DFT results

compound & symmetry & theory & direct absorption at 589 nm [per μm] \\
\hline
monoclinic LiIn5Cl6 & C2/m, No. 12 & r²SCAN+rVV10 shifted to the HSE06 gap & 6.6 \\